When the monoclinic CaBi$_2$O$_4$ (20$\bar{1}$) surface (space group #12) (outermost layer BiO, subsurface O, from the bulk band edges) is calculated with HSE06, the ionization energy is 5.83 eV.
When interstitial H in chalcopyrite CuBSe2 (space group I-42d) (in the growth that favours it most) is calculated with r²SCAN with HSE06 band edges, the formation energy with Fermi level in mid gap is 1.35 eV.